First-principles data

| Compound | Theory | Remark | Energy penalty for substitutional occupancy by Ta relative to its most stable state there [eV] | Excess energy of the Ta_Ir–V_Ir defect complex over the most favorable Ta state there [eV] | ΔE_int for Ta (interstitial or interstitialcy, relative to the most stable Ta state there) [eV] |
|---|---|---|---|---|---|
| GB diffusion of Ta in the Σ5 (210)[001] symmetric tilt GB of fcc Ir | RPBE | the same calculation in r2SCAN missed its lab check | 0.00 | 1.08 | 1.49 |